{"compound": "cubic NbRhPb", "space_group": "No. 216", "method": "RPA@r2SCAN", "formation energy [eV per atom]": -0.22}
{"compound": "orthorhombic Ga2NSb", "space_group": "No. 26", "system": "at 6 GPa", "method": "PBEsol", "lowest optical phonon frequency at Γ (imaginary shown as negative) [cm^-1]": 21.67}
{"compound": "orthorhombic Pt2SeS", "space_group": "No. 69", "method": "WC", "computed VBM–CBM gap [eV]": 0.17}
{"compound": "rhombohedral SrPd2Ga", "space_group": "No. 166", "method": "r2SCAN+SOC", "formation energy [eV per atom]": -0.73}
{"compound": "rhombohedral BaIr", "space_group": "No. 166", "method": "r2SCAN", "computed VBM–CBM gap [eV]": 0.00}
{"compound": "NaCaAsO4", "space_group": "I-4", "method": "PBEsol", "B0 [GPa]": 38}
{"compound": "orthorhombic Ti2CN", "space_group": "No. 58", "method": "r2SCAN", "density of states within about 0.2 eV of the Fermi energy [states/eV per atom]": 0.393}
{"compound": "Ti2Ag", "space_group": "I4/mmm", "method": "PBEsol", "resistivity–mean free path product in the basal plane [10⁻¹⁶ Ω m²]": 16.27, "ρλ along the c-axis [10⁻¹⁶ Ω m²]": 9.894}
{"compound": "orthorhombic BaTcN3", "space_group": "No. 63", "method": "HSE06", "formation energy [eV per atom]": -0.31}
{"compound": "tetragonal MgPt2In", "space_group": "No. 139", "method": "optB88-vdW", "stiffness matrix element C13 [GPa]": 132.3, "stiffness matrix element C33 [GPa]": 190.5, "stiffness matrix element C44 [GPa]": 71.68, "Poisson's ratio νH in the Hill approximation": 0.347, "vL (polycrystal) [km/s]": 4.050, "transverse acoustic velocity vT in polycrystalline form [km/s]": 1.961}
{"compound": "SnTi2Se6", "space_group": "R-3", "method": "LDA", "remark": "doubtful: it includes the strain energy of another functional's geometry", "formation energy [eV per atom]": -0.79}
{"compound": "monoclinic Ta6C5", "space_group": "No. 12", "method": "HSE06", "remark": "doubtful: it includes the strain energy of another functional's geometry", "formation energy [eV per atom]": -0.79}